Simulation summary

r2SCAN gives Zr2Ta2C3 (C2/m) a magnetic moment per atom of 0.0 μB/atom.